DFT results

Within MACE-MPA-0 (machine-learned potential), cubic tetrairon nitride [#215] is found to have an enthalpy of formation of 0.2 eV per atom. As measured, it has a formation enthalpy of -11.1 kJ/mol (cubic, 298 K).

monoclinic TaNbO5 [#6] was studied in PBEsol (remark: doubtful), where its electron band mass equals 0.51 m₀.

Within optB88-vdW, monoclinic SiAl5 [#12] (in the GaAl5 lattice) (remark: doubtful) is found to have a density of states within about 0.2 eV of the Fermi energy of 0.435 states/eV per atom.

Within LDA, trigonal germanium nitride [#159] (+4.5% (0001) biaxial strain, out-of-plane dimension fixed) (remark: doubtful) is found to have a hole conductivity effective mass (directional harmonic mean) of 1.324 m₀ and an elastic strain energy of 62.60 meV per atom.